compound & method & remark & thermochemical onset at 0 K [eV] \\
\hline
the gas-phase dissociative ionization e⁻ + Ge(GeH3)Cl3 → Ge(GeH3)Cl2⁺ + Cl + 2 e⁻ & ωB97M-V//ωB97X-D3(BJ) & not checked against measurements & 11.30 \\
the gas-phase dissociative ionization e⁻ + Nb(OMe) → Nb⁺ + OCH3 + 2 e⁻ & CCSD(T)//ωB97X-D3(BJ) & not checked against measurements; an atom's spin-orbit lowering may be too small & 11.08 \\
the gas-phase ion-pair formation e⁻ + Ni(CO)(PF3) → Ni(CO)⁺ + PF3⁻ + e⁻ & B2GP-PLYP-D3(BJ)//ωB97X-D3(BJ) & not checked against measurements; the double hybrid and the other functionals disagree & 10.78 \\
gas-phase EI fragmentation pathway GeCl$_{2}$Br + e⁻ → GeClBr + Cl⁺ + 2e⁻ & PBE0-D3(BJ)//ωB97X-D3(BJ) & not checked against measurements & 15.05 \\